DFT results

According to PBEsol, the band of the wag of CH2 bonded to C and two Mo (mixed with the wag of CH2 bonded to C and three Mo; one mode per cell) at the reacting site after the step Et* → CH2=CH2* + H* (earlier: Et is adsorbed alone) on clean Mo(110) surface (A_cell = 1.1 nm²) (remark: such values missed their lab check in r2SCAN+rVV10; the product may have lower forms) has a harmonic wavenumber of 1000 cm-1. According to RPBE at r2SCAN's lattice, Zn(Ga)–S(N) in hexagonal GaN (charge 0, Cs symmetry, local vibrational mode: the highest of 3, mainly a stretch of Ga-S, in a phonon gap) (remark: its lab check passed, but had no case like this) has a harmonic wavenumber of 410 cm-1.